Calculated properties

Calculations on KMgF3(100) [Pm-3m] covered by TaN(100) [Fm-3m] with r²SCAN+rVV10 (remark: this method failed a lab check: work of separation) yield an ideal work of separation (W_sep) of 0.688 J/m².

With r²SCAN+rVV10, we obtain for P-3m1 MgCl2(0001) on Fd-3m C(110) an ideal work of separation (W_sep) of 0.250 J/m², a shortest nearest-neighbor distance across the interface of 3.34 Å and a potential step due to the interface dipole of -0.0520 eV.